Computed values

formula; space group; functional; result
HfP₂Ti; P3̄m1; r2SCAN meta-GGA; "EFG Vzz (Hf) -7.61 ×10²¹ V/m²; EFG asymmetry parameter η at the Hf site 0.00; absolute value of the nuclear quadrupole coupling constant of hafnium 620 MHz; highest ν_NQR(Hf) 133 MHz; EFG Vzz (Ti) -1.81 ×10²¹ V/m²; EFG asymmetry parameter η at the Ti site 0.00"
CuMgZnZr; F4̄3m; r2SCAN meta-GGA; volume 16.7 Å³/atom
InY₆Zn₂; Immm; r2SCAN meta-GGA; "intensity reflection coefficient at 450 nm 45 %; intensity reflection coefficient at 550 nm 51 %; intensity reflection coefficient at 633 nm 58 %; intensity reflection coefficient at 650 nm 60 %"
Br₃InNa; R3; HSE06 hybrid DFT; calculated band gap 2.49 eV